DFT results

Calculations on C at a subsurface interstitial site of Sc-terminated ScSi(010) (axes c < a < b, 1.7×10¹⁴ C atoms/cm², most stable site 2.15–4.3 Å deep) with r2SCAN+rVV10 on rescaled rev-vdW-DF2 geometries (remark: the same calculation in rev-vdW-DF2 missed its lab check on pure metals; run without spin, though it may be magnetic) yield an absorption energy (C referenced to gas-phase CH4 − 2 H2, negative = exothermic) of 2.14 eV and an energy referenced to carbon adsorbed on the surface of -0.53 eV.
Calculations on a He interstitial in Al [Fm-3m] (lowest-energy site, He coordinated by 6 Al) with r2SCAN yield a q_Bader(He) of -0.27 e and a Bader atomic volume of helium of 5.0 Å³.
With RPBE//rev-vdW-DF2, we obtain for the reaction Ir(cod)(Cp)* → Ir(cod)* + (Cp)* on Ir(100) (cod: 1,5-cyclooctadiene) (remark: DFT didn't follow the whole path) an activation barrier relative to the adsorbed reactant of 0.19 eV and a transition-state level on the energy profile, with the gas-phase reactant as zero of 0.12 eV.
Calculations on a substitutional Pd impurity at the C site in Al1 C1 Ta2 [P6_3/mmc] with optB86b-vdW on r2SCAN geometries (remark: not checked against measurements) yield a solution energy of Pd relative to bulk Pd and diamond of 6.95 eV.
Calculations on an O atom (neighbours Zn at 1.95 Å (which has 4 O), Zn at 2.00 Å (5 O), In at 2.20 Å (6 O), In at 2.35 Å (6 O)) in amorphous In-Zn-O with In:Zn = 1:1 (defect-free quenched configuration #6) with r2SCAN (remark: not checked against measurements; a learned potential made the glass) yield an initial-state chemical shift of the O 1s binding energy from its mean in the defect-free film of -0.21 eV.
Calculations on the reaction Zr(CH3CH(CH2)CH3)I3* → Zr(CH3C(CH2)CH3)I3* + H* on Al-terminated D023-ZrAl3(110) with RPBE//rev-vdW-DF2 (remark: the barrier may be too low, as DFT didn't follow the whole path) yield an activation barrier relative to the adsorbed reactant of 0.53 eV.
With r2SCAN + transition-state theory, we obtain for H_i defect in amorphous In-Si oxide, cation ratio In:Si = 14:1 (152-atom supercell, sample 4) (remark: a learned potential made the glass; the activation energy is too high, to judge by measurements on In-Ga-Zn oxides) an Ea(D) of the defect (q = +1, 100–400 °C) of 0.97 eV and a log₁₀(D₀ / cm² s⁻¹) for charge state +1, 100–400 °C of -2.0.
Calculations on an antipolar o-HfO2 (001) film (Pbca, freestanding, 6 cation layers thick) (indexed on a 10.0 × 5.2 × 5.0 Å cell, bare, doped with 1 La for Hf and 1 interstitial H per 52 Å² cell, dopants in the middle layers) with one-shot HSE06 on r2SCAN+rVV10 orbitals and geometries (remark: not checked against measurements; includes a rearrangement of a face) yield a dopant formation energy with H2O and hexagonal La2O3 as sources and monoclinic HfO2 as sink of 0.504 eV per La.
Calculations on C-on-O substitutional defect near the amorphous SiO2/amorphous InGaZnO4 heterointerface (d_int = 6.4 Å (in a-InGaZnO4, from interface #2)) with HSE06 (remark: one site in one model; one charge is only metastable; includes a wider rearrangement of the stack; an unsure charge correction; this method missed its lab check) yield a +4/+3 CTL referenced to the VBM of amorphous InGaZnO4 of 3.89 eV.
With r2SCAN, we obtain for an O atom (bonded to 1 In and 2 Zn; 3.78 Å from the defect) at an O vacancy holding one H (charge -1; as H on metal; the missing O was bonded to 1 In, 1 Ga and 1 Zn; nearest metals Ga at 1.8 Å, Zn at 1.9 Å, Zn at 2.5 Å, In at 2.7 Å and Ga at 3.6 Å) in a-InGaZnO (In:Ga:Zn = 2:1:2) (remark: such values missed their lab check; a learned potential made the glass; it may ionize in a larger cell; metals trap two of the electrons, and in HSE06 such forms are almost never as stable as charge +1) a C_Q (e²qQ/h) of ¹⁷O of 5.47 MHz and an asymmetry parameter of the nuclear quadrupole interaction of 0.42.
Calculations on one Cl atom replacing one O atom in a-InGaZnO4 at a reduced density of 5.24 g/cm³ with DD-PBE0 (remark: a learned potential made the glass; not checked against measurements) yield a standard deviation over sites of the reaction energy for filling the O vacancy from ½Cl2 (charge +2 when empty, +1 when filled, Fermi level at the CBM) of 0.42 eV.
With harmonic transition-state theory on r2SCAN+rVV10//rev-vdW-DF2, we obtain for Ni(CH2CHCH2)2(ads) → Ni(CH2CHCH2)(CH2CHCH)(ads) + H(ads) on NiSi2(111) (Si termination, Ni precoverage 15.6 nm⁻²) (slab cell with a surface area of 1.15 nm²) (remark: the same calculation in rev-vdW-DF2 missed its lab check on clean surfaces' barriers; the barrier may be too low, as DFT didn't follow the whole path; may be too fast, as any rise to the separated fragments isn't counted) a log10 of the reactive sticking coefficient at 300 °C of 0.0.
With r2SCAN+rVV10, we obtain for acetic acid adsorbed on hydroxylated monoclinic ZrO2(001), with 7.5 bridging OH per nm² (non-dissociative adsorption, θ = 0.93 nm⁻²) (remark: at best metastable, as a reacted form is lower in r2SCAN+rVV10) a deformation energy of the substrate of 0.35 eV, an adsorbate deformation energy of 0.21 eV, a ΔE_int of the deformed adsorbate and slab of -1.91 eV and a nonlocal dispersion contribution to the adsorption energy of -0.26 eV.
Calculations on a defect pair of a substitutional In impurity at the Ga site and a substitutional Be impurity at the Ga site in wurtzite GaN (charge 0, spin 1/2, about C1 symmetry, nucleus: In with 4 N at 2.10 to 2.12 Å, part of the defect, 3.82 Å from the atom with the most spin) with r2SCAN on HSE06 geometries yield an atomic spin population (Voronoi partitioning) of 0.000 electrons.
With r2SCAN, we obtain for a defect pair of a substitutional Y impurity at the Ti site and a substitutional Al impurity at the Ti site in anatase TiO2 (q = 0) (remark: such values missed their lab check) an initial-state ΔBE(O 1s) vs. defect-free crystal (single atom at r = 0.8 Å from defect center) of 2.22 eV, an initial-state ΔBE(O 1s) vs. defect-free crystal (single atom at r = 2.2 Å from defect center) of 2.08 eV, an O 1s binding-energy shift from the defect-free crystal in the initial-state approximation (average of 3 atoms 2.6 Å from the defect center) of -0.26 eV, an O 1s binding-energy shift from the defect-free crystal in the initial-state approximation (average of 2 atoms 2.9 Å from the defect center) of -0.24 eV, an initial-state ΔBE(O 1s) vs. defect-free crystal (single atom at r = 3.0 Å from defect center) of -0.30 eV and an initial-state ΔBE(O 1s) vs. defect-free crystal (single atom at r = 3.1 Å from defect center) of -0.12 eV.
With HSE06 on r2SCAN geometries, we obtain for an O atom (bonded to 2 In, 1 Ga and 1 Zn; 2.46 Å from the defect) at an O vacancy with one H 3.0 Å away (charge -1; as H on metal; the missing O was bonded to 1 Ga and 2 Zn; the metals nearest to the vacant site are Ga at 1.6 Å, Zn at 1.7 Å, Zn at 2.0 Å, Zn at 3.0 Å and Zn at 3.2 Å) in amorphous In-Ga-Zn oxide (In:Ga:Zn = 5:1:3) (remark: such values missed their lab check; a learned potential made the glass; it may ionize in a larger cell; metals trap two of the electrons, and in HSE06 such forms are almost never as stable as charge +1; the sign means little, as η is near 1) a C_Q (e²qQ/h) of ¹⁷O of -2.60 MHz.
Calculations on a defect pair of a H interstitial and an Y vacancy defect in bixbyite Y2O3 (charge -1, spin 1/2, on the Y site with 6 O at a mean 2.28 Å, about C1 symmetry, nucleus: O with 3 Y at 2.29 to 2.39 Å, with the most spin) with PBEsol on HSE06 geometries (remark: this charge is never the stable one) yield a ¹⁷O A_iso of -21.0 MHz, an axial component of the ¹⁷O hyperfine tensor, (A∥ − A_iso)/2 of -88.8 MHz, a ¹⁷O CQ of -9.94 MHz and an atomic spin population (Voronoi partitioning) of 0.622 electrons.
Calculations on an ordered alloy with Ga on 1 of 16 Mo sites in Mo [Im-3m] (neutral Mo15Ga cell of symmetry Pm-3m, in tension along [100], other stresses relaxed) with r2SCAN yield a true stress at 15% elongation of 25.3 GPa and a true stress at 17.5% elongation of 22.6 GPa.
With rev-vdW-DF2, we obtain for the reaction Ni(CH2CHCH2)(Cp)* → Ni(CH2CHCH)(Cp)* + H* on Al-terminated Ni2Al3(10-11) (remark: the barrier may be too low, as DFT didn't follow the whole path) a C-H separation at the saddle point for the dissociating bond of 1.65 Å, a TS imaginary mode frequency with a frozen slab (absolute value) of 618 cm⁻¹, a net charge on the adsorbate at the saddle point (Bader partitioning) of -1.48 e and a ZPE(TS) − ZPE(reactant state) of -0.11 eV.
Calculations on an O atom (neighbours Ga at 1.81 Å (which has 3 O), Ga at 1.88 Å (4 O), Ga at 2.07 Å (4 O); 1.85 Å from the defect) at an O vacancy holding one H (charge 0; as H on metal; the missing O was bonded to 1 In and 2 Ga; nearest metals Ga at 1.7 Å, In at 2.2 Å, Ga at 2.4 Å, Ga at 3.4 Å and Ga at 3.8 Å) in a-InGaZnO (In:Ga:Zn = 2:3:1) with r2SCAN (remark: a learned potential made the glass; this form is never the stable one in HSE06) yield a s-like net spin within the atom's PAW radius of 0.006 electrons and a p-orbital spin population in the atom's PAW sphere of 0.063 electrons.
Calculations on one Br guest atom on free-standing monolayer h-BN containing a four-atom pore (one N site and its three neighbours) whose 6 rim atoms each bear one H (saddle-point configuration for penetration) with r2SCAN+rVV10 (remark: within the noise) yield a frozen-sheet harmonic wavenumber, 3rd highest guest mode, signed (negative for imaginary) of -52 cm⁻¹.
Calculations on a C atom (in C2H6N; bonded to 3 H and N; one of 2 alike) of the adsorbed product of the step SiMe2(NMe2)2 → SiMe2(NMe2)* + NMe2* on bare TiN(100) (coverage 0.86 per nm²) with r2SCAN ΔSCF on r2SCAN+rVV10 geometries (remark: not checked against measurements; the product may have lower forms) yield an initial-state part of the C 1s shift (relative to C bonded to 3 H and N in gaseous SiMe2(NMe2)2, after adding the adsorbate-free surface's work function) of -0.13 eV.
With r2SCAN with half a core hole, we obtain for an O atom (neighbours Ga at 1.85 Å (which has 4 O), Zn at 1.97 Å (4 O), Zn at 2.10 Å (4 O), In at 2.24 Å (6 O); 3.59 Å from the defect) at an O vacancy (charge 0; the missing O was bonded to 2 In and 2 Zn; nearest metals In at 1.8 Å, In at 1.9 Å, Zn at 2.0 Å, Zn at 2.6 Å and Ga at 3.7 Å) in a-InGaZnO (In:Ga:Zn = 5:1:6) (broadened by 1 eV, energy scale aligned to the experimental peak of ZnO) (remark: such values missed their lab check; a learned potential made the glass) a photon energy at which the O K-edge absorption cross section first reaches 0.25 Mb of 532.31 eV, a centroid energy of the O K-edge absorption spectrum between 528 and 548 eV of 538.88 eV, an O K-edge NEXAFS peak position (1st of 3) of 535.9 eV, an energy of the 2nd of 3 maxima in the oxygen K-edge X-ray absorption spectrum of 537.8 eV and a photon energy at the 3rd of 3 O K-edge absorption maxima of 545.1 eV.
Calculations on a Zn atom (neighbours O at 1.90, 1.94, 1.96 and 2.00 Å; nearest metal Ga at 2.88 Å) in amorphous In-Ga-Zn oxide (In:Ga:Zn = 1:4:1) (defect-free, quenched sample 6) with r2SCAN (remark: not checked against measurements; a learned potential made the glass) yield an initial-state chemical shift of the Zn 1s binding energy from its mean in the defect-free film of -0.05 eV.